When tetragonal Ge₂C₃ (I4̄m2, no. 119) is calculated with DD-RSH-CAM, the computed bandgap energy is 2.0 eV. We ran MS0 on rhombohedral MgBiO₃ (R3, no. 146) and found that its enthalpy of formation is -1.7 eV atom⁻¹. When CsBiSeS (Cm) is calculated with PBEsol (remark: doubtful), the average ε∞ is 8.570 and the directionally averaged long-wavelength refractive index is 2.928. We ran r2SCAN on tetragonal YPdZnGe₂ (I4̄m2, no. 119) and found that its DOS near EF (about ±0.2 eV) is 0.198 states/eV per atom. When rhombohedral ordered Cs₂S₀.₅Te₀.₅ (R3̄m, no. 166) is calculated with r2SCAN (remark: doubtful), the reciprocal of the direction-averaged inverse hole effective mass is 2.411 mₑ. When orthorhombic Cr₂InB₂ (Cmmm, no. 65) (under uniaxial strain of +3% in the [010] direction) is calculated with r2SCAN, the maximum first-shell In–neighbour separation r_max is 2.934 Å and the average lateral strain is -0.649 %. We ran sX-LDA on monoclinic TlSbF₆ (C2/m, no. 12) and found that its computed bandgap energy is 4.9 eV. When monoclinic Sr₂AlGa₃S₄Se₄ (Pm, no. 6) is calculated with PBEsol, the reciprocal of the direction-averaged inverse hole effective mass is 0.736 mₑ, the modulus of rigidity (Hill average) is 22.39 GPa, the isotropic Young's modulus in the Voigt–Reuss–Hill (VRH) scheme is 55.78 GPa, the highest Gamma-point phonon wavenumber of the calculated cell is 438.7 cm-1, the E_mix (ref. SrGa₂S₂Se₂ and SrAl₂S₂Se₂, both Cccm) is 0.439 meV per atom and the polycrystalline Poisson's ratio ν (Hill average) is 0.246.